| formula | system | method | remark | projectile KE after 41.4 fs [eV] | projectile KE after 44.1 fs [eV] | projectile KE after 96 fs [eV] | projectile KE after 159.1 fs [eV] | projectile KE after 202.6 fs [eV] | projectile KE after 262.6 fs [eV] |
|---|---|---|---|---|---|---|---|---|---|
| (0001) surface of β-Si3N4 bearing 6.0 NH2 and 6.0 NH per nm², with 4.0 NH2 per nm² replaced by Cl | one impact of a neutral 25 eV Ar atom, normal impact, in-plane distance from the aim point 1.45 Å for Cl (height 0.3 Å) and 1.65 Å for H (depth 0.8 Å), sample at 0 K, depths referenced to the topmost host atom, negative outward | r2SCAN molecular dynamics | one trajectory, not a mean | 7.23 | 5.24 | 2.10 | 1.49 | 1.82 | 2.14 |